At the r2SCAN level, tetragonal Ru2BaP2 (space group I4/mmm) shows an interband part of Im ε(ω) at a photon energy of 3 eV of 14 and an interband part of Im ε(ω) at a photon energy of 5 eV of 8.0. At the r²SCAN+rVV10 level, La4MnSe7 (space group Cm) shows an elastic constant C11 of 86.6 GPa, an elastic constant C12 of 41.9 GPa, an elastic constant C13 of 47.4 GPa, an elastic constant C22 of 115 GPa, an elastic constant C23 of 37.5 GPa and an elastic constant C33 of 70.6 GPa. According to r²SCAN+U, cubic SnFeSr2O6 (space group Fm-3m) has an avg. Bader vol. (Sr) of 15.9 Å3, an avg. Bader vol. (Fe) of 6.7 Å3, an avg. Bader vol. (Sn) of 9.2 Å3 and an avg. Bader vol. (O) of 12.8 Å3. At the r2SCAN level, orthorhombic InZn5Hf6 (space group Immm) shows an indium 5p occupation number per atom of 2.8 and a mean energy of the filled indium 5p states measured from the Fermi level of -2.94 eV.